PdVTa (space group P4mm) (m/n superlattice, m = 1, n = 1) was studied in GGA-PBEsol (remark: doubtful), where its real part of the complex refractive index at 589 nm equals 3.551.